Simulation summary

According to HSE06 on r²SCAN geometries, C_N-doped cubic BN (F-43m) at 3.12% N-site occupancy (2.7×10^21 cm^-3) (periodic array of neutral dopants, at the undoped r2SCAN lattice, site symmetry -43m, no spin-orbit coupling) (remark: not checked against measurements; another form is close in energy, and other methods may prefer it) has an unfolded spectral weight at the Fermi level of 70 %, a C-projected weight of the band at EF of 14 % and a band weight on replaced host atom (undoped, at FS) of 2.6 %.